DFT results

We ran r²SCAN on rhombohedral Ce2H4Se (space group R-3m) and found that its Ce–H nearest-neighbor distance is 2.31 Å and its H–Se nearest-neighbor distance is 3.05 Å. We ran r²SCAN with spin–orbit coupling on triclinic CsGeS5Ta (space group P-1) (remark: The undoped crystal's own electrons and holes change the coefficient by 10 μV/K or more up to 10¹⁸ per cm³ at 900 K, and the second set's often at heavier doping and lower temperature too. Those values hang on the gap, and on giving electrons and holes the same relaxation time. r2SCAN usually makes a gap too narrow. HSE06 gives these bands a gap of 1.70 eV) and found that its S (undoped, second-best conducting axis, 600 K) is -9 μV/K and its S (undoped, second-best conducting axis, 900 K) is -29 μV/K. When the point defect Nb_Zr in Ruddlesden-Popper Ba2O4Zr (in the growth that favours it most) is calculated with r²SCAN with HSE06 band edges (remark: further charges may be stable), the formation energy (charge +1, Fermi level at VBM) is -3.83 eV, the formation energy (charge -1, Fermi level at VBM) is 4.65 eV and the formation energy (charge -2, Fermi level at VBM) is 9.40 eV. We ran r²SCAN on orthorhombic CaGa5PdPt (space group Imm2) and found that its electric field gradient (EFG) Vzz at platinum nuclei is 7.59 ×10²¹ V/m² and its electric field gradient asymmetry η at the platinum nucleus is 0.73.